Ba3(BO3)P (space group P6_3/mmc) was studied in HSE06, where its calculated Eg equals 2.27 eV.
Within r²SCAN+rVV10, against HSE06's band edges, a H interstitial defect in chalcopyrite BeCN2 is found to have a donor transition level below the conduction band minimum of 1.59 eV, an acceptor charge transition level referenced to the VBM of 3.59 eV, an ionisation energy of the defect's deepest level with respect to the closer band edge of 1.59 eV and a formation energy of interstitial H⁺ with the Fermi level at the valence band maximum of 0.89 eV.